DFT results

NiTi7 [#139] by BEEF-vdW => reflectivity at 589 nm 56.75 %, real refractive index (589 nm) 2.796, extinction coefficient k at 589 nm 3.383, real refractive index (193 nm) 1.166, extinction coefficient k at 193 nm 2.088